Within r2SCAN with independent particles and HSE06's gap, where absorption reaches 1 per μm, HfO2 (Pnma) (gap: HSE06, wavelength: 589, thickness: 500) is found to have a photon energy at α = 1 × 10⁴ cm⁻¹ of 6.54 eV.
Within r2SCAN+rVV10, Sn₄InSb₇ (No. 164) is found to have a net spin moment of 0.0 μB/atom.
Within DFT (PBEsol), Cd₂Zr (No. 139) is found to have a rigidity modulus of 38 GPa and a modulus of elasticity of 99 GPa.
PtSbAs (No. 198) (temperature: 300) was studied in DFT (r2SCAN), where its r2SCAN BTE lattice thermal conductivity along c at 300 K equals 17.99 W/(m·K).
Co₄Fe₂MnNb (No. 139) was studied in DFT (PBEsol), where its electrical resistivity due to phonon scattering at 300 K along the least resistive direction equals 19.88 μΩ cm, its average current spin polarisation with electron–phonon scattering alone equals 52 %, its magnitude of the mean phonon-limited current spin polarization equals 52 % and its maximum spin polarization of the phonon-limited current over all directions equals 52 %.
InLiSeS (No. 156) was studied in DFT (r2SCAN), where its ρ equals 4.75 g/cm³, its E_compound − E_competing phases equals 76 meV atom⁻¹ and its cohesion energy equals 3.38 eV per atom.
Within hybrid DFT (HSE06), Zn₂SiF₆ (No. 205) (remark: with a line 90% as strong at 158 cm⁻¹) is found to have a HSE06 Raman shift of the most intense line of 72 1/cm.
Within perturbation theory (r2SCAN), Bi₂PtSr₄ (No. 122) (temperature: 900, bands: hse06, carriers: electrons, doping: 19) is found to have an electronic relative permittivity ε_el provided to AMSET of 12.5.